With rev-vdW-DF2, we obtain for the band of the umbrella of GeH3 bonded to Si (2 modes per cell) at the reacting site after the step Ge2H6(g) → GeH3* + GeH3* (at the two atoms of one dimer (bare Si and bare Si)) on (001) face of silicon (2×1 structure, rest of the surface covered with H) (supercell cross-section 2.4 nm²) (remark: not checked against measurements; the product may have lower forms) an IR band intensity per simulation cell (electric field along the surface normal) of 150 km/mol.